{"compound": "amorphous In-Ga-Zn oxide (In:Ga:Zn = 1:1:2)", "system": "Zn atom (neighbours O at 1.97, 1.98, 2.01 and 2.02 Å; nearest metal Zn at 2.89 Å; 5.1 Å from the defect) at an O vacancy holding one H (charge 0; as H on metal; the missing O was bonded to 2 Ga and 1 Zn; nearest metals Ga at 1.9 Å, Zn at 2.5 Å, Ga at 2.7 Å, Zn at 3.1 Å and Zn at 3.2 Å)", "method": "HSE06 on r2SCAN geometries", "remark": "a learned potential made the glass; this form is never the stable one in HSE06", "s-channel spin population in the atom's projector augmented-wave sphere [electrons]": 0.004, "atomic p spin population (PAW sphere) [electrons]": 0.003, "d contribution to the atomic spin moment inside the PAW sphere [electrons]": 0.001}
{"compound": "amorphous In-Ga oxide (In:Ga = 3:1)", "system": "In atom (neighbours O at 2.07, 2.09, 2.11, 2.13 and 2.36 Å; nearest metal In at 3.26 Å; 1.96 Å from the defect) at an O vacancy holding one H (charge 0; as H on metal; the missing O was bonded to 4 In; nearest metals In at 1.9 Å, In at 2.0 Å, In at 2.4 Å, In at 3.8 Å and In at 3.8 Å)", "method": "LAK on r2SCAN geometries", "remark": "a learned potential made the glass; it may ionize in a larger cell; this form is never the stable one in HSE06", "s-channel spin population in the atom's projector augmented-wave sphere [electrons]": 0.014, "atomic p spin population (PAW sphere) [electrons]": 0.012, "d contribution to the atomic spin moment inside the PAW sphere [electrons]": 0.007}
{"compound": "amorphous In-Ga-O with In:Ga = 1:5", "system": "O atom (neighbours Ga at 1.83 Å (which has 3 O), Ga at 1.84 Å (4 O), In at 2.16 Å (5 O); 3.55 Å from the defect) at an O vacancy holding one H (charge 0; as H on metal; the missing O was bonded to 3 Ga; nearest metals Ga at 1.8 Å, Ga at 2.0 Å, Ga at 2.7 Å, Ga at 3.1 Å and Ga at 3.4 Å)", "method": "r²SCAN", "remark": "a learned potential made the glass; this form is never the stable one in HSE06", "s-channel spin population in the atom's projector augmented-wave sphere [electrons]": 0.009, "atomic p spin population (PAW sphere) [electrons]": 0.059}
{"compound": "amorphous In-Ga-O with In:Ga = 1:1", "system": "O atom (neighbours Ga at 1.83 Å (which has 4 O), Ga at 1.92 Å (3 O), In at 2.14 Å (4 O); 2.86 Å from the defect) at an O vacancy (charge +1; the missing O was bonded to 3 Ga; nearest metals Ga at 1.9 Å, Ga at 2.2 Å, Ga at 2.2 Å, Ga at 3.3 Å and In at 3.3 Å)", "method": "HSE06 on r2SCAN geometries", "remark": "a learned potential made the glass; it may ionize in a larger cell; this form is never the stable one in HSE06", "s-channel spin population in the atom's projector augmented-wave sphere [electrons]": 0.010, "atomic p spin population (PAW sphere) [electrons]": 0.032}
{"compound": "amorphous Ga-Zn-O with Ga:Zn = 1:1", "system": "H atom (neighbours Ga at 1.61 Å (which has 3 O), Zn at 1.68 Å (3 O); nearest O at 2.57 and 2.73 Å) at an O vacancy holding one H (charge 0; as H on metal; the missing O was bonded to 2 Ga and 1 Zn; nearest metals Ga at 1.6 Å, Ga at 2.0 Å, Zn at 2.2 Å, Ga at 3.3 Å and Ga at 3.5 Å)", "method": "LAK on r2SCAN geometries", "remark": "a learned potential made the glass; it may ionize in a larger cell; this form is never the stable one in HSE06", "s-channel spin population in the atom's projector augmented-wave sphere [electrons]": 0.019}
{"compound": "amorphous indium gallium zinc oxide with an atomic ratio of In:Ga:Zn = 2:1:3", "system": "O atom (neighbours Ga at 1.84 Å (which has 3 O), Zn at 2.00 Å (4 O), In at 2.40 Å (5 O), In at 2.46 Å (6 O); 2.54 Å from the defect) at an O vacancy (charge +1; the missing O was bonded to 1 Ga and 3 Zn; nearest metals Ga at 1.8 Å, Zn at 1.9 Å, Zn at 2.4 Å, Zn at 2.4 Å and Zn at 3.3 Å)", "method": "HSE06 on r2SCAN geometries", "remark": "a learned potential made the glass; it may ionize in a larger cell; this form is never the stable one in HSE06", "s-channel spin population in the atom's projector augmented-wave sphere [electrons]": 0.005, "atomic p spin population (PAW sphere) [electrons]": 0.051}
{"compound": "amorphous In-Zn oxide (In:Zn = 5:1)", "system": "H atom (neighbours Zn at 1.85 Å (which has 4 O); nearest O at 2.18 and 2.38 Å) with the most spin in its sphere at interstitial H (charge 0; as H on metal; nearest metals Zn at 1.9 Å, Zn at 2.8 Å, Zn at 3.0 Å, In at 3.0 Å and In at 3.1 Å)", "method": "HSE06 on r2SCAN geometries", "remark": "a learned potential made the glass; this form is never the stable one in HSE06", "s-channel spin population in the atom's projector augmented-wave sphere [electrons]": 0.305}
{"compound": "amorphous Ga-Zn-O with Ga:Zn = 5:1", "system": "H atom (neighbours Ga at 1.59 Å (which has 3 O), Ga at 1.98 Å (3 O); nearest O at 2.44 and 2.67 Å) at an O vacancy holding one H (charge 0; as H on metal; the missing O was bonded to 3 Ga and 1 Zn; nearest metals Ga at 1.6 Å, Ga at 1.9 Å, Ga at 2.3 Å, Zn at 2.7 Å and Ga at 3.4 Å)", "method": "LAK on r2SCAN geometries", "remark": "a learned potential made the glass; this form is never the stable one in HSE06", "s-channel spin population in the atom's projector augmented-wave sphere [electrons]": 0.016}
{"compound": "amorphous Ga-Zn oxide (Ga:Zn = 1:2)", "system": "O atom (neighbours Ga at 1.87 Å (which has 4 O), Zn at 2.01 Å (4 O), Zn at 2.03 Å (5 O), Zn at 2.36 Å (4 O); 2.66 Å from the defect) at interstitial H (charge 0; as H on metal; nearest metals Zn at 1.6 Å, Zn at 1.7 Å, Ga at 2.6 Å, Zn at 2.7 Å and Zn at 2.9 Å)", "method": "HSE06 on r2SCAN geometries", "remark": "a learned potential made the glass; the structure isn't a minimum in HSE06; this form is never the stable one in HSE06", "s-channel spin population in the atom's projector augmented-wave sphere [electrons]": 0.003, "atomic p spin population (PAW sphere) [electrons]": 0.081}
{"compound": "amorphous indium gallium zinc oxide with an atomic ratio of In:Ga:Zn = 1:1:4", "system": "In atom (neighbours O at 2.05, 2.06, 2.19, 2.24 and 2.30 Å; nearest metal Zn at 3.06 Å; 4.37 Å from the defect) at an O vacancy (charge +1; the missing O was bonded to 1 Ga and 2 Zn; nearest metals Ga at 1.8 Å, Zn at 2.0 Å, Zn at 2.3 Å, Zn at 3.1 Å and Zn at 3.1 Å)", "method": "HSE06 on r2SCAN geometries", "remark": "a learned potential made the glass; this form is never the stable one in HSE06", "s-channel spin population in the atom's projector augmented-wave sphere [electrons]": 0.002, "atomic p spin population (PAW sphere) [electrons]": 0.002, "d contribution to the atomic spin moment inside the PAW sphere [electrons]": 0.000}
{"compound": "a-InGaZnO4 at a low density of 5.53 g/cm³", "system": "O atom (neighbours In at 2.06 Å (which has 6 O), In at 2.12 Å (5 O), In at 2.13 Å (6 O); 3.21 Å from the defect) at an O vacancy (charge +1; the missing O was bonded to 3 In and 1 Ga; nearest metals In at 1.7 Å, Ga at 2.0 Å, In at 2.5 Å, In at 2.5 Å and Zn at 3.3 Å)", "method": "LAK on r2SCAN geometries", "remark": "a learned potential made the glass; this form is never the stable one in HSE06", "s-channel spin population in the atom's projector augmented-wave sphere [electrons]": 0.004, "atomic p spin population (PAW sphere) [electrons]": 0.047}
{"compound": "amorphous In-Ga-Zn oxide (In:Ga:Zn = 2:1:1)", "system": "In atom (neighbours O at 2.10, 2.24, 2.26, 2.27, 2.31 and 2.35 Å; nearest metal Ga at 3.10 Å; 4.53 Å from the defect) at an O vacancy (charge +1; the missing O was bonded to 2 In and 1 Ga; nearest metals In at 2.0 Å, In at 2.1 Å, Ga at 2.8 Å, Zn at 3.7 Å and Ga at 3.8 Å)", "method": "HSE06 on r2SCAN geometries", "remark": "a learned potential made the glass; this form is never the stable one in HSE06", "s-channel spin population in the atom's projector augmented-wave sphere [electrons]": 0.001, "atomic p spin population (PAW sphere) [electrons]": 0.000, "d contribution to the atomic spin moment inside the PAW sphere [electrons]": 0.000}
{"compound": "amorphous indium gallium zinc oxide with an atomic ratio of In:Ga:Zn = 2:2:1", "system": "In atom (neighbours O at 2.11, 2.16, 2.16, 2.17, 2.28 and 2.39 Å; nearest metal Ga at 3.06 Å; 2.95 Å from the defect) at interstitial H (charge 0; as H on metal; nearest metals Zn at 1.7 Å, Ga at 1.9 Å, In at 2.9 Å, Ga at 3.1 Å and In at 3.1 Å)", "method": "LAK on r2SCAN geometries", "remark": "a learned potential made the glass; the structure isn't a minimum in HSE06; this form is never the stable one in HSE06", "s-channel spin population in the atom's projector augmented-wave sphere [electrons]": -0.002, "atomic p spin population (PAW sphere) [electrons]": -0.002, "d contribution to the atomic spin moment inside the PAW sphere [electrons]": 0.000}
{"compound": "amorphous Ga-Zn-O with Ga:Zn = 1:5", "system": "Zn atom (neighbours O at 1.84, 1.85 and 1.93 Å; nearest metal Zn at 2.78 Å; 4.46 Å from the defect) at an O vacancy (charge +1; the missing O was bonded to 5 Zn; nearest metals Zn at 2.2 Å, Zn at 2.2 Å, Zn at 2.3 Å, Zn at 2.4 Å and Zn at 2.7 Å)", "method": "HSE06 on r2SCAN geometries", "remark": "a learned potential made the glass; it may ionize in a larger cell; this form is never the stable one in HSE06", "s-channel spin population in the atom's projector augmented-wave sphere [electrons]": 0.003, "atomic p spin population (PAW sphere) [electrons]": 0.003, "d contribution to the atomic spin moment inside the PAW sphere [electrons]": 0.002}
{"compound": "amorphous indium gallium zinc oxide with an atomic ratio of In:Ga:Zn = 2:3:1", "system": "O atom (neighbours Ga at 1.86 Å (which has 4 O), Ga at 1.91 Å (4 O), Ga at 1.94 Å (3 O); 2.65 Å from the defect) at an O vacancy (charge +1; the missing O was bonded to 2 In and 1 Ga; nearest metals Ga at 1.8 Å, In at 2.5 Å, In at 2.5 Å, Zn at 2.9 Å and Ga at 3.0 Å)", "method": "LAK on r2SCAN geometries", "remark": "a learned potential made the glass; it may ionize in a larger cell; this form is never the stable one in HSE06", "s-channel spin population in the atom's projector augmented-wave sphere [electrons]": 0.008, "atomic p spin population (PAW sphere) [electrons]": 0.044}
{"compound": "amorphous indium gallium zinc oxide with an atomic ratio of In:Ga:Zn = 1:2:1", "system": "O atom (neighbours Ga at 1.84 Å (which has 4 O), Zn at 2.02 Å (4 O), In at 2.19 Å (6 O), In at 2.46 Å (5 O); 2.84 Å from the defect) at an O vacancy (charge +1; the missing O was bonded to 1 In, 1 Ga and 1 Zn; nearest metals In at 1.9 Å, Zn at 2.0 Å, Ga at 2.7 Å, Zn at 3.4 Å and Ga at 3.5 Å)", "method": "r²SCAN", "remark": "a learned potential made the glass; it may ionize in a larger cell; this form is never the stable one in HSE06", "s-channel spin population in the atom's projector augmented-wave sphere [electrons]": 0.010, "atomic p spin population (PAW sphere) [electrons]": 0.049}
{"compound": "amorphous In-Zn-O with In:Zn = 1:2", "system": "Zn atom (neighbours O at 1.93, 1.93 and 1.94 Å; H at 1.78 Å; nearest metal Zn at 3.07 Å; 1.78 Å from the defect) at interstitial H (charge 0; as H on metal; nearest metals Zn at 1.8 Å, Zn at 1.8 Å, In at 3.0 Å, In at 3.1 Å and Zn at 3.2 Å)", "method": "r²SCAN", "remark": "a learned potential made the glass; the structure isn't a minimum in HSE06; this form is never the stable one in HSE06", "s-channel spin population in the atom's projector augmented-wave sphere [electrons]": -0.007, "atomic p spin population (PAW sphere) [electrons]": 0.016, "d contribution to the atomic spin moment inside the PAW sphere [electrons]": 0.046}
{"compound": "amorphous indium gallium zinc oxide with an atomic ratio of In:Ga:Zn = 1:3:6", "system": "Ga atom (neighbours O at 1.86, 1.89 and 1.90 Å; nearest metal Ga at 2.65 Å; 1.73 Å from the defect) at an O vacancy holding one H (charge 0; as H on metal; the missing O was bonded to 1 In, 2 Ga and 1 Zn; nearest metals Ga at 1.7 Å, Ga at 1.9 Å, Zn at 1.9 Å, In at 2.6 Å and Ga at 3.2 Å)", "method": "LAK on r2SCAN geometries", "remark": "a learned potential made the glass; this form is never the stable one in HSE06", "s-channel spin population in the atom's projector augmented-wave sphere [electrons]": 0.069, "atomic p spin population (PAW sphere) [electrons]": 0.071, "d contribution to the atomic spin moment inside the PAW sphere [electrons]": 0.011}
{"compound": "amorphous In-Zn oxide (In:Zn = 1:3)", "system": "In atom (neighbours O at 2.09, 2.13, 2.14, 2.16 and 2.22 Å; nearest metal Zn at 2.96 Å; 4.01 Å from the defect) at interstitial H (charge 0; as H on metal; nearest metals Zn at 1.7 Å, Zn at 2.0 Å, Zn at 2.2 Å, Zn at 2.7 Å and Zn at 2.8 Å)", "method": "r²SCAN", "remark": "a learned potential made the glass; the structure isn't a minimum in HSE06; this form is never the stable one in HSE06", "s-channel spin population in the atom's projector augmented-wave sphere [electrons]": -0.001, "atomic p spin population (PAW sphere) [electrons]": 0.000, "d contribution to the atomic spin moment inside the PAW sphere [electrons]": 0.002}
{"compound": "amorphous Ga2O3", "system": "Ga atom (neighbours O at 1.78, 1.86, 1.87 and 1.89 Å; nearest metal Ga at 3.14 Å; 6.7 Å from the defect) at an O vacancy holding one H (charge 0; as H on metal; the missing O was bonded to 3 Ga; nearest metals Ga at 1.7 Å, Ga at 1.8 Å, Ga at 2.4 Å, Ga at 3.0 Å and Ga at 3.2 Å)", "method": "LAK on r2SCAN geometries", "remark": "a learned potential made the glass; this form is never the stable one in HSE06", "s-channel spin population in the atom's projector augmented-wave sphere [electrons]": 0.002, "atomic p spin population (PAW sphere) [electrons]": 0.003, "d contribution to the atomic spin moment inside the PAW sphere [electrons]": 0.002}
{"compound": "amorphous indium gallium zinc oxide with an atomic ratio of In:Ga:Zn = 3:1:2", "system": "O atom (neighbours Zn at 1.93 Å (which has 5 O), Zn at 1.97 Å (4 O), In at 2.13 Å (5 O), In at 2.17 Å (6 O); 2.39 Å from the defect) at interstitial H (charge 0; as H on metal; nearest metals Zn at 1.7 Å, In at 1.9 Å, In at 2.8 Å, Zn at 2.9 Å and Zn at 3.0 Å)", "method": "LAK on r2SCAN geometries", "remark": "a learned potential made the glass; the structure isn't a minimum in HSE06; this form is never the stable one in HSE06", "s-channel spin population in the atom's projector augmented-wave sphere [electrons]": 0.004, "atomic p spin population (PAW sphere) [electrons]": 0.115}
{"compound": "amorphous indium gallium zinc oxide with an atomic ratio of In:Ga:Zn = 1:3:2", "system": "O atom (neighbours Ga at 1.92 Å (which has 4 O), Ga at 1.92 Å (3 O), Zn at 2.00 Å (4 O), Zn at 2.03 Å (5 O); 2.89 Å from the defect) at an O vacancy (charge +1; the missing O was bonded to 1 In, 1 Ga and 1 Zn; nearest metals Zn at 1.7 Å, Ga at 1.9 Å, In at 2.6 Å, Ga at 3.0 Å and Ga at 3.0 Å)", "method": "LAK on r2SCAN geometries", "remark": "a learned potential made the glass; this form is never the stable one in HSE06", "s-channel spin population in the atom's projector augmented-wave sphere [electrons]": 0.005, "atomic p spin population (PAW sphere) [electrons]": 0.050}
{"compound": "amorphous Ga-Zn oxide (Ga:Zn = 2:1)", "system": "O atom (neighbours Ga at 1.80 Å (which has 4 O), Ga at 1.89 Å (3 O), Zn at 1.95 Å (4 O); 2.62 Å from the defect) at an O vacancy (charge +1; the missing O was bonded to 3 Ga; nearest metals Ga at 1.7 Å, Ga at 2.4 Å, Zn at 3.3 Å, Zn at 3.4 Å and Ga at 3.5 Å)", "method": "r²SCAN", "remark": "a learned potential made the glass; this form is never the stable one in HSE06", "s-channel spin population in the atom's projector augmented-wave sphere [electrons]": 0.007, "atomic p spin population (PAW sphere) [electrons]": 0.067}
{"compound": "amorphous In-Ga-Zn oxide (In:Ga:Zn = 4:2:3)", "system": "In atom (neighbours O at 2.12, 2.16, 2.19, 2.20, 2.30 and 2.60 Å; nearest metal In at 3.33 Å; 6.97 Å from the defect) at an O vacancy (charge +1; the missing O was bonded to 2 In and 2 Zn; nearest metals In at 2.0 Å, Zn at 2.2 Å, Zn at 2.6 Å, In at 3.2 Å and In at 3.5 Å)", "method": "LAK on r2SCAN geometries", "remark": "a learned potential made the glass; it may ionize in a larger cell; this form is never the stable one in HSE06", "s-channel spin population in the atom's projector augmented-wave sphere [electrons]": 0.005, "atomic p spin population (PAW sphere) [electrons]": 0.001, "d contribution to the atomic spin moment inside the PAW sphere [electrons]": 0.000}